Calculated properties

- stannite Cu2CdGeSe4 [I-42m], Pb substituting for Ge, 1 in 8: DFT-r2SCAN a-axis length 5.791 Å, lattice parameter c 11.16 Å, mean dopant-site bond length (CN = 4) 2.681 Å, volume change per atom 1.346 %
- tetragonal CaCuO$_2$ (calcium copper oxide) [P4/mmm], Ni atom occupying a Cu lattice site, 1 in 8: DFT-r2SCAN a-axis length 3.824 Å, lattice parameter c 3.169 Å, mean dopant-site bond length (CN = 4) 1.885 Å, volume change per atom -0.302 %
- monoclinic intermetallic Zr$_4$Zn$_2$In$_5$ [P2/m]: DFT-r2SCAN a-axis length 7.479 Å, unit-cell edge length b 3.221 Å, lattice parameter c 9.550 Å
- monoclinic ordered SnS$_{0.5}$SeTe$_{0.5}$ [C2/m]: DFT-r2SCAN a-axis length 13.24 Å, unit-cell edge length b 7.802 Å, lattice parameter c 7.741 Å